Simulation summary

1. gaseous SiH(NHMe), name: hydrido(methylamido)silicon: ωB97M-V//ωB97X-D3(BJ) Si 3p AO contribution to the ionized MO (vertical ionization) 52 %, Si 3s AO contribution to the ionized MO (vertical ionization) 28 %, H 1s AO contribution to the ionized MO (vertical ionization) 16 %, RMS radius of the orbital vacated by vertical ionization 1.6 Å
2. a-In–Ga–Zn–O with cation ratio In:Ga:Zn = 1:3:2, Ga atom (bonded to 6 O; to 4 O without the defect; 3.89 Å from the defect) at an O vacancy (charge +2; the missing O was bonded to 1 In, 1 Ga and 1 Zn; nearest metals In at 2.2 Å, Ga at 2.5 Å, Zn at 2.7 Å, Zn at 3.0 Å and Ga at 3.8 Å): HSE06 on r2SCAN geometries (remark: such values missed their lab check; a learned potential made the glass; includes a lasting rearrangement of the glass) ⁷¹Ga NMR quadrupolar coupling parameter C_Q 15.3 MHz
3. amorphous-phase InGaZnO4, Ga atom (bonded to 4 O; 3.74 Å from the defect) at an O vacancy holding two H (charge 0; as two H on metals; the missing O was bonded to 3 In and 1 Zn; nearest metals In at 1.8 Å, Zn at 2.0 Å, In at 2.2 Å, In at 2.6 Å and Ga at 3.5 Å): r²SCAN (remark: not checked against measurements; a learned potential made the glass; includes a lasting rearrangement of the glass; with the core hole its sign may differ) initial-state contribution to the Ga 1s binding energy shift from the average over Ga atoms in the defect-free film -0.05 eV, defect-induced initial-state shift in the Ga 1s binding energy of the same atom -0.29 eV
4. bulk SiGe (F-43m) in which 3.12% of the silicon sites are occupied by carbon (impurity density 7.3×10²⁰ cm⁻³), ordered alloy, periodic dopants in charge state q = 0, undoped lattice parameters from r2SCAN, w/o SOC: TASK on r2SCAN geometries (remark: not checked against measurements) ΔE of the lowest split CBM level (doped minus undoped) -0.016 eV, spectral weight of the lowest level formed by splitting of the conduction band edge E_c 90 %, ΔE_C on doping, 2nd-lowest sublevel of the split edge 0.421 eV, unfolded spectral weight of the second-lowest component of the split conduction band minimum 7 %
5. reaction [VO(O2)(OH)(H2O)3] + H2O2 ⇌ [VO(HO2)(O2)(H2O)] + 3 H2O in aqueous solution, ligand, in any protonation state: peroxide: PBE0-D3(BJ)/SMD//B3LYP-D4 with no outer waters (remark: not checked against measurements, and ωB97M-V/SMD's mean absolute error on binding constants is 8.1 log units) logarithmic equilibrium constant log K at 25 °C 9.7
6. amorphous Si3N4 surface with NH2 and NH densities of 4.3 and 4.3 nm⁻², respectively, bearing Mo(cht)(CO)2* formed from Mo(cht)(CO)3 by CO elimination, reaction Mo(cht)(CO)2* + H2 → MoH(cht)(CO)2* + H* (with that H on an atom that held the fragment), 1.16 nm² of surface per supercell: rev-vdW-DF2//r2SCAN+rVV10 (remark: not checked against measurements; its edge-sharing tetrahedra may be unusually reactive; one patch of a glass that a learned potential made; other bonds change too; the reference surface relaxed to a lower form; the slab has a lower form) reaction energy from the separated reactants to the adsorbed products 0.50 eV
7. adsorbed RhCl(CO) on Al/Rh-terminated RhAl(110): rev-vdW-DF2 sum of net atomic Bader charges over the adsorbate -1.32 e, ΔWF on adsorption, 1.01 nm² per adsorbate 0.44 eV, highest harmonic vibrational frequency of the adsorbate 1829 cm^-1
8. H2O(a) → OH(a) + H(a) on the Ir(111) surface with a preadsorbed oxygen density of 9.7 atoms/nm², slab area 1.03 × 10⁻¹⁴ cm² per cell: rev-vdW-DF2 (remark: the layer rearranges into a higher form than its reference, and a lower one may exist; the search may have missed a lower arrangement of the layer) d(O–H) at the transition state for the bond being cleaved 1.57 Å, imaginary frequency of the transition state (magnitude, rigid slab) 494 cm^-1, transition-state net Bader charge of the adsorbate -0.18 e, zero-point vibrational energy correction to the forward reaction barrier -0.17 eV
9. bare Co(0001) slab, O atom (bonded to C, and to 3 Co of the surface; accepting an H bond from O) of intact adsorbed acetylacetone (enol), θ = 1.19 nm⁻²: r2SCAN on r2SCAN+rVV10 geometries ground-state q_Bader(O) -1.16 e, Bader charge on O in the core-hole state, including the charge of the hole -0.76 e, adsorbate's uptake of Bader electrons in response to core ionisation (overstates the charge transfer) 0.73
10. the gas-phase reaction Ir(EtCp)(CO)2 + H2 → IrH(CO)2 + EtCpH: transition-state theory on PBE0-D3(BJ) (remark: not checked against measurements; the saddle lies below the separated products; oxidative addition wasn't searched) common logarithm of the pseudo-unimolecular rate constant in s⁻¹ at 200 °C with the co-reactant at 100 Pa -12.2, common logarithm of the pseudo-unimolecular rate constant in s⁻¹ at 300 °C with the co-reactant at 100 Pa -9.4, common logarithm of the pseudo-unimolecular rate constant in s⁻¹ at 400 °C with the co-reactant at 100 Pa -7.4
11. gas-phase dissociation ZrCl4(NCMe)⁺ → ZrCl4⁺ + MeCN, NCMe: acetonitrile: ωB97M-V//ωB97X-D3(BJ) (remark: not checked against measurements) dissociation energy D_0 2.37 eV
12. amorphous In-Ga-Zn oxide (In:Ga:Zn = 5:1:3), O atom (bonded to 3 In and 1 Zn; 3.41 Å from the defect) at an O vacancy (charge 0; the missing O was bonded to 4 In; nearest metals In at 1.7 Å, In at 1.9 Å, In at 2.1 Å, In at 2.6 Å and Zn at 3.2 Å): LAK on r2SCAN geometries (remark: such values missed their lab check; a learned potential made the glass; it may ionize in a larger cell) nuclear quadrupole coupling constant C_Q of ¹⁷O -1.94 MHz
13. the reaction iPr-amd* + O* → CH3CH(CH3)NC(CH3)NC(CH3)CH3* + OH* on Cu(111), iPr-amd: N,N'-diisopropylacetamidinate: harmonic transition-state theory on r2SCAN+rVV10//rev-vdW-DF2 (remark: the same calculation in rev-vdW-DF2 missed its lab check on barriers) lg(k_f/s⁻¹) at 200 °C, site-normalised, unit coverages 3.6, lg(k_f/s⁻¹) at 300 °C, site-normalised, unit coverages 5.2, lg(k_f/s⁻¹) at 400 °C, site-normalised, unit coverages 6.4, log10 k_b (s⁻¹ per site, unit coverages) at 300 °C 4.6
14. dual cation-doped m-ZrO2 (P21/c) with Gd on 6.25% and Si on 3.12% of cation sites and charge-compensating vacancies on 1.56% of O sites, no applied stress, one SQS realization with cell contents Zr29Gd2SiO63: HSE (remark: not checked against measurements) average ion-clamped dielectric constant ε_∞ 4.39
15. isolated neutral Cr–W atom pair, most stable electronic state found: scalar-relativistic r2SCAN energy spacing of the two most stable electronic configurations identified at an interatomic distance of 0.3 Å 0.38 eV, energy spacing of the two most stable electronic configurations identified at an interatomic distance of 0.35 Å 0.64 eV, energy spacing of the two most stable electronic configurations identified at an interatomic distance of 0.4 Å 0.38 eV, energy spacing of the two most stable electronic configurations identified at an interatomic distance of 0.45 Å 0.13 eV, energy spacing of the two most stable electronic configurations identified at an interatomic distance of 0.5 Å 0.03 eV, energy spacing of the two most stable electronic configurations identified at an interatomic distance of 0.6 Å 0.32 eV
16. reaction RuOBr2(g) → RuOBr(g) + Br(g): ωB97M-V//ωB97X-D3(BJ) (remark: not checked against measurements; a ground state's spin is unsure) bond dissociation energy at 0 K 2.86 eV
17. ion-pair production in the gas phase (e + BCl3(NH3) → NH3⁺ + BCl3⁻ + e): CCSD(T)//ωB97X-D3(BJ) (remark: not checked against measurements) thermodynamic threshold (T = 0 K) 10.63 eV
18. gas-phase reaction BiCl3 → BiCl2 + Cl: a collision-limit estimate on ωB97M-V//PBE0-D3(BJ) (remark: not checked against measurements) upper bound on log10(k∞/s⁻¹) at 200 °C -15.6, upper bound on log10(k∞/s⁻¹) at 300 °C -9.9, upper bound on log10(k∞/s⁻¹) at 400 °C -5.9
19. gaseous InMe(NHtBu), name: (tert-butylamido)(methyl)indium: ωB97M-V without VV10//ωB97X-D3(BJ) permanent dipole moment (PDM) 0.26 D
20. wurtzite GaN with Gd on 16.7% of the cation sites, (0001) film at +3% biaxial strain, one quasi-random Ga40Gd8N48 cell, lowest unconstrained path found for polarization reversal in 48 formula units: r2SCAN+rVV10 (remark: not checked against measurements) polarisation switching barrier 75.6 meV per formula unit
21. additional H atom in a-MoN, in one cell, at the highest saddle of the easiest endless path, with nearby atoms N 1.39, Mo 1.91, Mo 1.91 Å away: r²SCAN (remark: a learned potential made the glass) imaginary vibrational frequency of H in the fixed host (lowest of three modes) 989 cm⁻¹, H local vibrational mode (LVM) frequency (middle of three, fixed host) 840 cm^-1, H vibrational frequency (frozen host, highest of three modes) 1327 cm^-1
22. rutile tin dioxide, tin-site vacancy next to silicon replacing tin, lowest-energy structure on the migration pathway: r²SCAN (remark: a rival form or path lies close; not checked against measurements) lowest principal elastic dipole moment at charge -4 and E_F = E_v (positive sign: defect expands the lattice) -5.3 eV, middle of the three eigenvalues of the elastic dipole P, charge state q = -4, Fermi level pinned at the VBM, P > 0 for expansion -4.3 eV, P_1 in the -4 charge state for E_F = E_v (elastic dipole principal values ordered P_1 ≥ P_2 ≥ P_3, positive for dilatation of the crystal) -4.1 eV
23. dipolar dissociation (DD) channel e⁻ + Ni(O)H → H⁻ + [NiO]⁺ + e⁻ (gas phase): B2GP-PLYP-D3(BJ)//ωB97X-D3(BJ) (remark: not checked against measurements; a ground state's spin is unsure) thermodynamic threshold (T = 0 K) 10.25 eV
24. amorphous Si2N2O with 1.7 NH2, 3.4 OH and 3.4 NH per nm², methylsilane adsorbed, 1.18 nm² cell: ωB97M-V//r2SCAN+rVV10 (remark: not checked against measurements; one patch of a glass that a learned potential made; the slab has a lower form) energy change on adsorption of the intact molecule (negative if bound) -0.44 eV
25. amorphous Al2O3 with 7.2 OH/nm², HfCl4 adsorbed on a full inhibitor layer of (dimethylamino)trimethylsilane (bound by SiMe3(NMe2) + H* → SiC3H9* + C2H7N; 2.7 per nm²), 1.11 nm² surface unit cell, gas-phase pressure of 10 Pa: transition-state theory on optB88-vdW//r2SCAN+rVV10 (remark: not checked against measurements; one patch of a glass that a learned potential made; the slab has a lower form; with estimated vibrations) common logarithm of the fraction of sites occupied by the intact molecule at equilibrium at 250 °C, disregarding reactions -6.8
26. orthorhombic La3B2N4 (space group Immm), r2SCAN-relaxed structure, a < b < c: HSE06 + Boltzmann transport with a constant mean free path (remark: the same calculation in r2SCAN missed its lab check; so anisotropic that a polycrystal's value can lie far from the mean) apparent carrier density 1/(e·abs(⟨R_H⟩)) at 295 K 1.40 ×10²² cm⁻³, Hall mobility μ_H at 295 K per nanometer of mean free path 0.976 cm²/(V s)
27. an O vacancy in amorphous In-Ga-Zn oxide (In:Ga:Zn = 1:2:1), mean over sites: HISS (remark: a learned potential made the glass; not checked against measurements) E_a,min (single vacancy hop, q = +2) 0.64 eV
28. amorphous SiO2 with 4.1 OH groups/nm², F atom (bonded to B; accepting 2 H bonds from O) of intact adsorbed BF3, θ = 0.69 nm⁻²: r2SCAN on r2SCAN+rVV10 geometries (remark: one small patch, and a learned potential made the glass; the surface is metastable, as it has a lower form; at best metastable, as a reacted form is lower) ground-state q_Bader(F) -0.85 e, Bader charge on F in the core-hole state, including the charge of the hole -0.03 e, adsorbate's uptake of Bader electrons in response to core ionisation (overstates the charge transfer) 0.11
29. one Nb atom on free-standing graphene with a four-atom hole (one C and its three neighbours), where it lands: r2SCAN+rVV10 (remark: this method missed its lab check) perpendicular distance from the mid-plane of the sheet 0.19 Å
30. wurtzite BeO (space group P63mc), Zn on Be's site, charge -2, no free-carrier scattering, 1e20 defects/cm³, 300 K, relaxation-time approximation: HSE06 (partly with r2SCAN force constants) + T-matrix and Boltzmann transport (remark: the same calculation in r2SCAN missed its lab check on dopants that give free carriers; the defect's scattering is probably a little low) frequency at which the cumulative κ_L reaches 50% of its total 8.9 THz, MFP at the 50% point of the phonon thermal conductivity accumulation function 29 nm
31. the gas-phase dissociation CuCl(CNMe) → CuCl + CNMe, CNMe: methyl isocyanide: PBE0-D3(BJ)//ωB97X-D3(BJ) (remark: not checked against measurements) bond dissociation energy at 0 K 2.31 eV
32. wurtzite-structure AlN alloyed with Sc at 41.7% cation-site occupancy, Sc atoms filling entire columns along c, unstressed, Al28Sc20N48 simulation cell, polarization switching of 48 f.u. along the lowest unconstrained path identified: r²SCAN (remark: not checked against measurements) polarisation switching barrier 58.8 meV per formula unit